First-principles data

r2SCAN+rVV10 predicts that perovskite LaAlO3 ((001) film at +3% biaxial strain, space group Imma) (remark: not checked against measurements) has an average bond length at the La sites of 2.664 Å, a minimum first-shell bond length R_min of La of 2.499 Å, an effective coordination number of La of 10.9, a largest La displacement magnitude u_max from ideal positions of 0.00 Å, an average bond length at the Al sites of 1.919 Å and a minimum first-shell bond length R_min of Al of 1.865 Å.